zinc-blende SiC, P substituting for Si, 1×10²⁰ cm⁻³ of defects in the +1 charge state, neglecting phonon-carrier scattering / PBEsol (partly with r2SCAN force constants) + T-matrix and Boltzmann transport (remark: the same calculation in r2SCAN missed its lab check on dopants that give free carriers; the defect's scattering is probably a little low) / kL (T = 200 K) 846 W/(m K) / kL (T = 400 K) 310 W/(m K) / kL (T = 600 K) 188 W/(m K)